Computed values

Task: estimate the r2SCAN+rVV10 result for a free-standing (100) slab of tetragonal (P42/nmc) ZrO$_2$ with 8 cation layers (indexed on a 3.6 × 3.6 × 5.2 Å cell, with 1 × (O replaced by 2 F) on each face per 37 Å² cell) (remark: not checked against measurements; it may have no barrier to the lower form; only metastable).
Answer: average bond length in cation layer 1 from the surface (averaged over both surfaces) 2.083 Å, average bond length in cation layer 2 from the surface (averaged over both surfaces) 2.163 Å, average bond length in cation layer 3 from the surface (averaged over both surfaces) 2.147 Å and average bond length in cation layer 4 from the surface (averaged over both surfaces) 2.154 Å

Task: estimate the r2SCAN+rVV10 result for a free-standing (100) slab of tetragonal (P42/nmc) HfO$_2$ with 10 cation layers (indexed on a 3.6 × 3.6 × 5.2 Å cell, bare) (remark: not checked against measurements; it may have no barrier to the lower form; only metastable).
Answer: average bond length in cation layer 1 from the surface (averaged over both surfaces) 2.125 Å, average bond length in cation layer 2 from the surface (averaged over both surfaces) 2.123 Å, average bond length in cation layer 3 from the surface (averaged over both surfaces) 2.165 Å, average bond length in cation layer 4 from the surface (averaged over both surfaces) 2.145 Å and average bond length in cation layer 5 from the surface (averaged over both surfaces) 2.153 Å

Task: estimate the r2SCAN+rVV10 result for a free-standing (111) film of 4 cation layers cut from polar orthorhombic (Pca21) Hf0.5Zr0.5O2 (polar axis c, Hf and Zr in alternate planes, with 1 × (F⁻ added on the positive face and O replaced by F on the negative face) per 45 Å² cell) (remark: not checked against measurements).
Answer: ⟨d$_{bond}$⟩ in cation layer 1 from the P+ face 2.123 Å, ⟨d$_{bond}$⟩ in cation layer 2 from the P+ face 2.138 Å, ⟨d$_{bond}$⟩ in cation layer 3 from the P+ face 2.139 Å and ⟨d$_{bond}$⟩ in cation layer 4 from the P+ face 2.115 Å